First-principles data

[r2SCAN] diamond-cubic Ge (Fd-3m), As on Ge's site next to B on Ge's site, at the measured lattice, charge 0, C3v symmetry, atom: the defect's B, with 3 Ge and 1 As as neighbours: largest wavenumber from the one-atom partial Hessian (rest of the lattice frozen) = 521 1/cm, Einstein-oscillator wavenumber ν̃_E for one atom vibrating along its second-stiffest axis in an otherwise rigid lattice = 520 1/cm, lowest vibrational wavenumber from the single-atom partial Hessian (all other atoms frozen) = 453 1/cm
[PBEsol on HSE06 geometries] wurtzite AlN, Os at the Al position (Os_Al), charge +2, spin 1/2, about Cs symmetry, nucleus: Al with 4 N at 1.87 to 1.95 Å, 3.25 Å from the atom with the most spin, mean of 2 alike (remark: the isotropic part lacks core polarization): ²⁷Al isotropic hyperfine coupling constant = 7.25 MHz, ²⁷Al anisotropic hyperfine constant b (A∥ = a + 2b) = 2.20 MHz
[RPBE//rev-vdW-DF2] reaction Ti(N(CH3)2)2Cl2* → Ti(N(CH3)2)2Cl* + Cl* on Si-terminated C54-TiSi2(111) precovered with 3.7 N(CH3)2 per nm², supercell area of 1.36 nm² (remark: the saddle has no imaginary mode on a rigid slab; the surface itself rearranges; the layer rearranges into a higher form than its reference, and a lower one may exist; the reactant is unbound in this method, so this means little): E_TS − E_IS, with the adsorbed reactant as initial state = 3.99 eV
[rev-vdW-DF2 on r2SCAN+rVV10 geometries] amorphous LaAlO3, reaction Al-O + H2O → Al-OH + H-O of one molecule with one Al-O bond, at one 1.76 Å bond picked for a low transition state and for a low product, with the attacked Al bonded to 4 O, and the leaving O to 2 Al and 1 La at angles of 95° and 121° to the bond (remark: barely checked against measurements; a learned potential made the glass; other bonds change too; probably about 0.2 eV too low, to judge by coupled cluster on molecules; the search is unsure in glasses with a metal; includes the molecule's move from another atom, where it may react more easily; next to no barrier is left with zero-point energy; the attacked bond doesn't fully break): barrier to reaction from the molecule's energetically most favourable state beside the bond = 0.04 eV
[DD-PBE0 on HSE06 geometries] sapphire (Al2O3), Ag at the Al position (Ag_Al), charge +1, spin 1/2, about C1 symmetry, nucleus: O with 3 Al at 1.91 to 2.06 Å and 1 Ag at 2.00 Å, 2.0 Å from the atom with the most spin: isotropic ¹⁷O hyperfine constant A_iso = -13.1 MHz, ¹⁷O anisotropic HFCC A_aniso (A∥ = A_iso + 2A_aniso) = -7.33 MHz, ¹⁷O quadrupole coupling constant = -7.13 MHz, site spin magnetisation (Voronoi-cell integration) = 0.036 electrons
[r2SCAN+rVV10] zinc-blende InP, Cu at the In position (Cu_In): nearest-neighbour Cu–P distance, charge state -1 = 2.29 angstrom, off-center distance of the Cu dopant, charge state -1 = 0.02 angstrom, nearest-neighbour Cu–P distance, charge state -2 = 2.29 angstrom, off-center distance of the Cu dopant, charge state -2 = 0.03 angstrom
[BEEF-vdW on rescaled rev-vdW-DF2 geometries] W(110) with one W atom 2.2 Å below the surface replaced by Zr (remark: the same calculation in rev-vdW-DF2 missed its lab check on pure metals): E_sub (Zr replacing W, solid Zr and W as references) = 0.03 eV, energy change on moving the impurity to this site from an equivalent site 4.4 Å below the surface = 0.04 eV
[r2SCAN] Hf at the coincidence interface of Mo(001) with TiN(001), one solute atom per 0.79 nm², matched at 8:9 surface cells, rotated by 45°, TiN strained by -0.7% and -0.7% (remark: not checked against measurements; an idealized interface, with no sites tried inside the TiN): free-surface segregation energy, solute on the TiN fracture surface, referenced to a substitutional site in bulk molybdenum (negative if bound) = 3.31 eV
[r2SCAN+rVV10//rev-vdW-DF2] the reaction SiBr2* → SiBr* + Br* on Sc/Si-terminated ScSi(010) (axes c < a < b) (remark: the same calculation in rev-vdW-DF2 missed its lab check; no saddle was found on the path): barrier along the proposed path, relative to the adsorbed reactant = 0.00 eV, peak energy of the proposed reaction pathway with respect to the gaseous reactant = -3.65 eV
[PBEsol on HSE06 geometries] wurtzite GaN, B-Fe pair (B_Ga–Fe_Ga), charge +1, spin 3, about C1 symmetry, nucleus: Ga with 4 N at 1.93 to 1.95 Å, 3.16 Å from the atom with the most spin (remark: a state with opposed spins is lower; not HSE06's ground state): e²qQ/h for ⁶⁹Ga = 9.39 MHz, site spin magnetisation (Voronoi-cell integration) = 0.013 electrons
[PBEsol] 4H-SiC(0001) with 1 ML of OH atop the surface Si atoms, band of the Si-O stretch of OH bonded to Si (the higher in wavenumber of 2 such; one mode per cell), 1.0 nm² surface cell (remark: not checked against measurements; an idealized termination; rough, from few k-points): IR intensity per cell summed over both in-plane directions = 42 km/mol
[r2SCAN] amorphous oxide with a metal composition of In:Ga:Zn = 1:3:6, Zn atom (bonded to 4 O; to 5 O without the defect; 2.60 Å from the defect) at an O vacancy holding two H (charge +2; as one H on metal and a hydroxyl; the missing O was bonded to 1 Ga and 3 Zn; nearest metals Ga at 1.6 Å, Zn at 2.1 Å, Zn at 2.1 Å, Zn at 2.6 Å and In at 3.4 Å) (remark: not checked against measurements; a learned potential made the glass; without the cell's charged background, about 0.2 eV higher per unit of positive charge; with the core hole its sign may differ): Zn 1s BE shift (initial state only) vs. mean Zn BE of the defect-free film = 0.09 eV, defect-induced initial-state shift in the Zn 1s binding energy of the same atom = 0.19 eV